We ran r²SCAN on S on Si's site in diamond cubic Si (Fd-3m) (charge +2) and found that its off-centre shift of sulfur relative to the lattice site is 0.01 Å. We ran HSE06 on r2SCAN geometries on an In atom (with a share of the trapped electrons; neighbours O at 2.16, 2.22, 2.26, 2.26 and 2.34 Å; nearest metal Zn at 3.12 Å; 5.85 Å from the defect) at interstitial H (charge -1; as a hydroxyl; nearest metals In at 2.6 Å, In at 2.7 Å, In at 2.8 Å, In at 2.9 Å and In at 2.9 Å) in indium zinc oxide (amorphous, 5 In per 1 Zn) (remark: such values missed their lab check, which had only other elements; a learned potential made the glass; it may ionize in a larger cell; metals trap two of the electrons, and in HSE06 such forms are almost never as stable as charge +1; includes a lasting rearrangement of the glass) and found that its ¹¹⁵In nuclear quadrupole coupling constant (C_Q) is -125 MHz and its ηQ is 0.51.